Q: What does DFT-r2SCAN give for ReMoO6 (P4/mmm, no. 123) (uniaxial [100] strain of -2%)?
A: The density of electronic states g(E) within roughly 0.2 eV on either side of the Fermi level is 0.154 states/eV per atom, the energy relative to the unstrained structure is 11.27 meV/atom and the applied uniaxial stress (σ > 0 for tension) is -13.93 GPa.